Calculated properties

potassium hexachlorocadmate (K4CdCl6) (R-3c), (10-11) surface plane, terminated by Cl over 2 K, from the bulk band edges
functional: HSE
IP: 6.80 eV

Ag2PdSnF8 (P-1), (100) surface, ending in Ag over F, from the bulk band edges
functional: r²SCAN
IP: 6.71 eV

AlLiO6Si2 (C2/c), (1 1 -1) surface plane, terminated by Li over O, from the bulk band edges
functional: HSE
IP: 8.94 eV

rock salt calcium selenide (Fm-3m), (2 1 0) surface plane, terminated by CaSe over CaSe, from the bulk band edges
functional: HSE
IP: 5.26 eV

BaF6Mg2 (P4/mmm), (1 1 2) surface plane, terminated by Mg over 2 F, from the bulk band edges
functional: r²SCAN
IP: 8.52 eV

Gd3NbO7 (Cmcm), (0 1 1) surface plane, terminated by O over 2 O, from the bulk band edges
functional: HSE
IP: 6.99 eV

CsCu5Se3 (Pmma), (1 0 1) surface plane, terminated by Cu over Se, from the bulk band edges
functional: HSE
IP: 4.17 eV

As4GeSe7 (P-3m1), (10-12) surface plane, terminated by Se over AsSe, from the bulk band edges
functional: HSE
IP: 5.10 eV

CoF6Sr2 (P2_1/c), (0 0 1) surface plane, terminated by F over Co, from the bulk band edges
functional: r²SCAN+U
IP: 6.82 eV

manganese metasilicate (MnSiO3) (Pbcn), (0 0 1) surface plane, terminated by O over SiO, from the bulk band edges
functional: HSE
IP: 6.99 eV

Ba3CaO9Ru2 (P-3m1), (01-11) surface plane, terminated by Ba (out of Ba3O) over O, from the bulk band edges
functional: r²SCAN
IP: 3.48 eV

HoHSe (P-6m2), (11-22) surface, ending in half a plane of HoHSe over HoHSe, from the bulk band edges
functional: HSE
remark: 4f levels left out
IP: 4.72 eV